C25H28N2O12S2 in P1 by r2SCAN with spin–orbit coupling → valence spin splitting 0.00 meV, conduction spin splitting 0.00 meV
Ba2CaAl2As4 in C2/m by r2SCAN with spin–orbit coupling → valence spin splitting 0.00 meV, valence spin splitting coefficient α 0.00 eV Å, conduction spin splitting 0.00 meV, conduction spin splitting coefficient α 0.00 eV Å
Sr3Te2Se in P-3m1 by r2SCAN with spin–orbit coupling → valence spin splitting 0.00 meV, valence spin splitting coefficient α 0.00 eV Å, conduction spin splitting 0.00 meV, conduction spin splitting coefficient α 0.00 eV Å
Ca4MgF10 in I4/m by r2SCAN with spin–orbit coupling → valence spin splitting 0.00 meV, valence spin splitting coefficient α 0.00 eV Å, conduction spin splitting 0.00 meV, conduction spin splitting coefficient α 0.00 eV Å
Sc2S2IBr in Pmm2 by r2SCAN with spin–orbit coupling → valence spin splitting 0.00 meV, conduction spin splitting 4 meV
SrYAuTe3 in P21/m by r2SCAN with spin–orbit coupling → valence spin splitting 0.00 meV, valence spin splitting coefficient α 0.00 eV Å, conduction spin splitting 0.00 meV, conduction spin splitting coefficient α 0.00 eV Å
Y2ScSbO7 in Imma by r2SCAN with spin–orbit coupling → valence spin splitting 0.00 meV, valence spin splitting coefficient α 0.00 eV Å, conduction spin splitting 0.00 meV, conduction spin splitting coefficient α 0.00 eV Å
Sr2Pb7O16 in R-3 by r2SCAN with spin–orbit coupling → valence spin splitting 0.00 meV, valence spin splitting coefficient α 0.00 eV Å, conduction spin splitting 0.00 meV, conduction spin splitting coefficient α 0.00 eV Å
Cs2Rb2Sb2O5 in Cm by r2SCAN with spin–orbit coupling → valence spin splitting 0.00 meV, conduction spin splitting 15 meV, conduction spin splitting coefficient α 0.15 eV Å
Li6Ni2O7 in P-1 by r2SCAN with spin–orbit coupling → valence spin splitting 0.00 meV, valence spin splitting coefficient α 0.00 eV Å, conduction spin splitting 0.00 meV, conduction spin splitting coefficient α 0.00 eV Å
KNaTeO4 in P21/m by r2SCAN with spin–orbit coupling → valence spin splitting 0.00 meV, valence spin splitting coefficient α 0.00 eV Å, conduction spin splitting 0.00 meV, conduction spin splitting coefficient α 0.00 eV Å
beta′-As2Te3 by r2SCAN with spin–orbit coupling → valence spin splitting 0.00 meV, valence spin splitting coefficient α 0.00 eV Å, conduction spin splitting 0.00 meV, conduction spin splitting coefficient α 0.00 eV Å